DFT results

According to HSE12s, Ti2CrIr [P4/mmm] has a volume of 14.0 Å³ per atom.